{"compound": "HfIn2Ga", "space_group": "I-4m2", "method": "HSE06", "Θ_D (elastic) [K]": 275.6}
{"compound": "tetragonal HfRuCuSi₂", "space_group": "I4̄m2", "system": "+2.25% biaxial strain in the (001) plane", "method": "MACE-MPA-0 (machine-learned potential)", "remark": "without LO-TO splitting", "maximum zone-center phonon frequency (no LO-TO splitting) [cm-1]": 463}
{"compound": "trigonal Mo₂Al", "space_group": "P3̄m1", "method": "EAM (force field)", "cell volume per atom [Å³/atom]": 16.7}
{"compound": "orthorhombic ordered GeSe₀.₅S₀.₅", "space_group": "Pmc2₁", "method": "LDA", "remark": "doubtful: it relaxed to a cell whose proportions differ from the given one's by over 8%", "maximum zone-centre vibrational frequency of the computational cell [cm-1]": 296.9, "enthalpy of mixing ΔH_mix from the Pnma end members GeSe and GeS [meV per atom]": 6.503}
{"compound": "cubic AlNbO₄", "space_group": "F4̄3m", "system": "at 8 GPa", "method": "PBEsol", "cell volume per atom [Å³/atom]": 22.0}
{"compound": "monoclinic CaPbCdO₂ICl", "space_group": "Cm", "method": "PBEsol", "heat of formation [eV atom⁻¹]": -1.62}
{"compound": "tetragonal RuIr₂", "space_group": "I4/mmm", "system": "on the lattice of RuPt2", "method": "r²SCAN", "300 K lattice-scattering resistivity in the basal plane [μΩ cm]": 8.865, "phonon-limited resistivity along the c axis at 300 K [μΩ cm]": 11.45, "electron-phonon coupling strength λ": 0.576, "300 K electron mean free path [nm]": 5.494}
{"compound": "M-type LuTaO4", "space_group": "C2/c", "method": "DD-RSH-CAM", "calculated E_gap [eV]": 7.08}
{"compound": "hexagonal Zr₄AuSnC₂", "space_group": "P6̄m2", "method": "r2SCAN+D3(BJ)+SOC", "density of states within about 0.2 eV of the Fermi energy [states/eV per atom]": 0.553}
{"compound": "InPd", "space_group": "P63/mmc", "method": "r²SCAN", "mass density [g/cm³]": 9.075, "avg. NN distance r_NN [Å]": 2.742, "a-axis length [Å]": 4.079, "c [Å]": 5.618, "⟨d⟩ from the Pd site to its 8 NNs [Å]": 2.759}
{"compound": "anatase (TiO₂)", "method": "PBEsol+U", "low-frequency dielectric constant": 29.1, "expt.": "static permittivity 31 (anatase, 298 K, at 1 MHz)"}
{"compound": "YScZn2", "space_group": "Fm-3m", "method": "PET-OMat-S (machine-learned potential)", "remark": "without LO-TO splitting", "maximum zone-center phonon frequency (no LO-TO splitting) [cm-1]": 176}